Computed values

monoclinic InMg2CuSe4 [Cm], electrons in the conduction band
functional: r2SCAN + SOC
remark: The undoped crystal's own electrons and holes change the coefficient by 10 μV/K or more up to 10¹⁸ per cm³ at 600 K and up to 10¹⁹ at 900 K, and the second set's often at heavier doping and lower temperature too. Those values hang on the gap, and on giving electrons and holes the same relaxation time. r2SCAN usually makes a gap too narrow. HSE06 gives these bands a gap of 1.02 eV
maximum S²σ/τ at room temperature: 1.3 ×10¹⁰ W/(m K² s)
maximum S²σ/τ at 600 K: 3.9 ×10¹⁰ W/(m K² s)
maximum S²σ/τ at 900 K: 7.7 ×10¹⁰ W/(m K² s)

orthorhombic YOF [Pbca], at T = 600 K
functional: DFT-r2SCAN
median mean free path Λ of thermal energy carriers: 9.7 nm
median velocity of the phonons responsible for heat conduction: 3.3 km s⁻¹
τ_median of heat-conducting phonons: 2.4 ps

Nb2CS MAX phase
functional: DFT-r2SCAN
root-mean-square displacement of Nb along one axis at 0 K: 0.035 Å
root-mean-square displacement of C along one axis at 0 K: 0.055 Å
root-mean-square displacement of S along one axis at 0 K: 0.044 Å

orthorhombic Al2SeO6 [Pnnm]
functional: DFT-r2SCAN
vibrational Helmholtz free energy at 50 K: 91 meV/atom
vibrational Helmholtz free energy at 100 K: 91 meV/atom
vibrational Helmholtz free energy at 200 K: 87 meV/atom
vibrational Helmholtz free energy at 298 K: 78 meV/atom
vibrational Helmholtz free energy at 600 K: 20 meV/atom
vibrational Helmholtz free energy at 1000 K: -109 meV/atom

tetragonal SnBe2GeAs4 [I-4], at T = 600 K
functional: DFT-r2SCAN
a-axis phonon thermal conductivity κph: 14 W/(m K)
phonon thermal conductivity along b: 14 W/(m K)
κL,c: 12 W/(m K)

α-ZrNI
functional: r2SCAN+rVV10
E_form: -1.67 eV per atom

MgS2 [Pa-3]
functional: DFT-r2SCAN
highest infrared-active longitudinal optical mode frequency: 360 1/cm

monoclinic BiGaBa2O [P21/m], at T = 300 K
functional: r2SCAN+rVV10
median mean free path Λ of thermal energy carriers: 33 nm
median velocity of the phonons responsible for heat conduction: 1.7 km s⁻¹
τ_median of heat-conducting phonons: 17 ps

tetragonal Ga2TeSe4 [I4/m]
functional: DFT-HSE06
high-frequency dielectric constant: 8.86
n: 2.98
double refraction: 0.511
electronic zero-frequency reflectivity R(0): 0.247
αel: 31.2 Å³ per formula unit

tetragonal Ga3CuP2Se2 [P-4m2], electrons in the conduction band
functional: HSE06 + SOC
maximum S²σ/τ at room temperature: 13 ×10¹⁰ W/(m K² s)
maximum S²σ/τ at 600 K: 45 ×10¹⁰ W/(m K² s)
maximum S²σ/τ at 900 K: 83 ×10¹⁰ W/(m K² s)

NaCrF4 [P21/c], at 300 K
functional: r2SCAN+U
phonon frequency below which 50% of the heat is carried for a grain size of 100 nm: 68 1/cm
phonon frequency below which 90% of the heat is carried for a grain size of 100 nm: 399 1/cm

cubic Bi2C3O9 [I213]
functional: DFT-r2SCAN
theoretical min. direct gap (incl. SOC): 3.56 eV